{"formula": "Y6CAs2", "sg": "P2_1/c, monoclinic", "xc": "r2SCAN meta-GGA", "Y 4d partial density of states at the Fermi level per eV per Y atom": 0.52, "C 2p partial density of states at the Fermi level per eV per C atom": 0.10, "As 4s partial density of states at the Fermi level per eV per As atom": 0.006, "As 4p partial density of states at the Fermi level per eV per As atom": 0.051}
{"formula": "Ga4Bi3As", "sg": "R3m, rhombohedral", "xc": "r²SCAN+rVV10", "Ga 4s partial density of states at the Fermi level per eV per Ga atom": 0.012, "Ga 4p partial density of states at the Fermi level per eV per Ga atom": 0.033, "Bi 6s partial density of states at the Fermi level per eV per Bi atom": 0.002, "Bi 6p partial density of states at the Fermi level per eV per Bi atom": 0.10, "As 4s partial density of states at the Fermi level per eV per As atom": 0.014, "As 4p partial density of states at the Fermi level per eV per As atom": 0.037}